Computed values

Compound & Space group & System & Method & Remark & Result \\
\hline
SiO2 on the polar faces of Al0.25Ga0.75N & - & N atom (bonded to 4 Ga at 1.94 to 1.95 Å; 5.8 Å into the Al0.25Ga0.75N from the interface at the N face (000-1) of Al0.25Ga0.75N) in a stack & r2SCAN ΔSCF on HSE06 geometries & atoms' shifts narrowly missed their lab check; one small model of the interface & core-level N 1s binding-energy shift (relative to the mean line inside the Al0.25Ga0.75N) 0.09 eV \\
bare W(110) versus amorphous Si3N4 with 4.3 NH2 and 4.3 NH per nm² & - & initial uptake of tricarbonyl(cycloheptatriene)molybdenum after the inhibitor acetic acid (100 Pa; a layer with a one-molecule gap in each cell wherever it stays), precursor at 10 Pa & transition-state theory on rev-vdW-DF2//r2SCAN+rVV10 (no better than guessing on published processes) & this method missed its lab check on sticking probabilities; first steps on ideal surfaces, not a film's selectivity; one patch of a glass that a learned potential made; the slab has a lower form; this approach missed its lab check on selectivity; uptake on Si3N4 is rough; uptake on W(110) is rough & log10 of the uptake rate on W(110) over that on Si3N4 (150 °C) -9.3; log10 of the uptake rate on W(110) over that on Si3N4 (250 °C) -8.1; log10 of the uptake rate on W(110) over that on Si3N4 (350 °C) -7.2 \\
adsorbate-free α-Al$_{2}$O$_{3}$(0001) & - & etch step *OH + *OH → *O + H2O(g) (H2O forming from OH and a neighbouring OH; once the site has reacted with 2 HBr), 1.37 nm² surface cell & rev-vdW-DF2//r2SCAN+rVV10 & not checked against measurements; the initial surface may have a lower form & activation barrier 1.40 eV; overall barrier (largest rise from any state to a later one, desorption included) 2.58 eV \\
tetragonal SrSi$_{2}$ & - & cell and coordinates from the r²SCAN meta-GGA & HSE06 & - & product ρλ of resistivity and mean free path (constant mean free path, along a) 20.8 ×10⁻¹⁶ Ω m²; product ρλ of resistivity and mean free path (constant mean free path, along c) 38.6 ×10⁻¹⁶ Ω m²; product ρλ of resistivity and mean free path (constant mean free path, from the conductivity's mean over directions) 24.6 ×10⁻¹⁶ Ω m² \\
reaction MoCp(CO)2(NO)* + O* → Mo(CO)2(NO)* + cyclo[CH(O)CHCHCHCH]* on Mo(321) & - & - & optB88-vdW//rev-vdW-DF2 & this method puts whole depositions too far uphill & reaction energy (each species adsorbed separately) 1.29 eV \\
Hf$_{0.5}$Zr$_{0.5}$O$_{2}$ (Pca2₁) doped with Ti at 25% of the cation sublattice & - & 0 GPa, Hf$_{12}$Zr$_{12}$Ti$_{8}$O$_{64}$ quasirandom supercell, single configuration, single domain, 1-axis on the long axis, 3-axis on the polarization vector as defined from cubic fluorite & LDA & not checked against measurements & elastic constant C44 82 GPa; elastic constant C55 82 GPa; elastic constant C66 126 GPa \\
a-SiN:H with 20 at.% H (Si$_{44}$N$_{62}$H$_{26}$ model) & - & reaction Si-N + HF → Si-F + H-N of one molecule with one Si-N bond, lowest value found among bonds of this type & rev-vdW-DF2 on r2SCAN+rVV10 geometries & the same calculation in r2SCAN+rVV10 missed its lab check on reaction energies; the glass is a bond-switching model & reaction energy (from the free gas and the empty glass, negative if favourable) -1.48 eV \\
Cu & Fm$\bar{3}$m & substitutional Li on the Cu site at the (111) extrinsic stacking fault & r2SCAN & this method missed its lab check & change in the fault energy per 1% of sites (estimated for a dilute random solution) -1.2 mJ/m² \\
gas-phase dissociation InH2(OEt) → InH2 + OEt & - & - & r2SCAN-D4//ωB97X-D3(BJ) & not checked against measurements; a structure keeps a stray imaginary mode & bond dissociation energy at 0 K 3.10 eV \\
amorphous In-Zn oxide (In:Zn = 1:3) & - & Zn atom (bonded to 4 O; 3.75 Å from the defect) at interstitial H (charge +1; as a hydroxyl; nearest metals Zn at 2.1 Å, Zn at 2.4 Å, In at 2.6 Å, In at 2.7 Å and Zn at 2.7 Å) & r2SCAN & not checked against measurements; a learned potential made the glass; includes a lasting rearrangement of the glass; without the cell's charged background, about 0.2 eV higher per unit of positive charge; with the core hole its sign may differ & initial-state Zn 1s binding-energy shift (relative to its element's mean in the defect-free film) -0.15 eV; initial-state Zn 1s binding-energy shift (relative to the same atom without the defect) 0.22 eV \\
Si(100)(2×1)-H, one H atop each dimer atom & - & etch step (*Si)2(*SiH)SiH + Cl2(g) → (*Si)2SiHCl + *SiHCl (Cl2 breaking the Si-Si dimer bond), 1.18 nm² surface cell & transition-state theory on RPBE//r2SCAN+rVV10 & r2SCAN+rVV10 missed its lab check on barriers; a lower path may exist & log10 of the rate of crossing the barrier in s⁻¹ (from the gas at 1 Torr, per free site, 25 °C) -6.3; log10 of the rate of crossing the barrier in s⁻¹ (from the gas at 1 Torr, per free site, 250 °C) -2.3; log10 of the rate of crossing the barrier in s⁻¹ (from the gas at 1 Torr, per free site, 600 °C) -0.1 \\
V_O near an interface of HfO$_{2}$/SiO$_{2}$/Si(001) & - & 2.7 Å into the amorphous SiO2 from interface 2, the first interface of SiO2 with HfO2, at a site bonded to 2 Si, Fermi level at the VBM of Si, against O2 molecules & HISS & one site in one model; not converged with the cell's size; not checked against measurements & formation energy (charge +2) 5.45 eV \\
a-Si$_{4}$O$_{5}$N$_{2}$ & - & one Kr atom, transition state at the bottleneck of one cell, in a ring of 8 Si, 4 N and 4 O atoms, centered 1.77 Å from the nearest atom of the unperturbed glass, shortest contact Kr–O 2.53 Å & r2SCAN+rVV10 & a learned potential made the glass & Bader charge of Kr 0.03 e; largest displacement of an atom of the glass 0.85 Å; strain energy of the glass 2.06 eV \\
Co_4/NiAl(110) (clean surface) & - & unreacted adsorbed state & r2SCAN+rVV10 & this method missed its lab check & energy of the heaped or upright form less the flat-lying form 0.82 eV \\
GaN (wurtzite), Sb content 25% of cation sites & - & σ = 0, single SQS configuration, Ga$_{36}$Sb$_{12}$N$_{48}$ & HSE06 & not checked against measurements & longitudinal sound speed along c at open circuit 6.72 km/s \\
clean AlN(10$\bar{1}$0) & - & ordered monolayer of the thiol C8H18S (R-SH → RS* + H*, R = octyl, H* on a surface anion), 3.24 × 10¹⁴ molecules/cm², 1 per cell & rev-vdW-DF2 & not checked against measurements & reaction energy per molecule (from the uncoated surface and the gas, negative if favourable) -3.64 eV; reaction energy per area (from the uncoated surface and the gas, negative if favourable) -11.8 eV/nm² \\